Computed values

At the PBE+D3(BJ) level, TaNbWSe₂S₄ (Cm) shows a ΔE_mix vs. Cm TaNbWS₆ and Cm TaNbWSe₆ of 4.382 meV atom⁻¹.
According to LDA, TaNbWSe₄S₂ (Cm) (remark: doubtful: it includes the strain energy of another functional's geometry) has a ΔE_mix vs. Cm TaNbWS₆ and Cm TaNbWSe₆ of -4.979 meV atom⁻¹.